Computed values

perovskite YRuO3 by hybrid DFT (HSE06) -> magnetization M 0.2 Bohr magnetons per atom
InGaAlSb3 (Pm, monoclinic), neutral In-on-Ga antisite (In_Ga) (site 1 of 2), 48-atom cell by hybrid DFT (HSE06) -> theoretical largest eigenvalue gap in the neighborhood of the Fermi level 0.872 eV, theoretical energy gap between occupied and unoccupied states 0.872 eV